Q: What does PBEsol on r²SCAN geometries give for Cr diffusion via vacancies in Nb2N [P-31m, no. 162] (occupying the Nb lattice site, associated with a missing Nb atom)?
A: The local magnetic moment on Cr in the transition state is 0 μ_B.

Q: What does RPBE on r²SCAN geometries give for a substitutional Cr impurity in Ti [P6_3/mmc, no. 194]?
A: The Cr magnetic moment is 2.75 μ_B.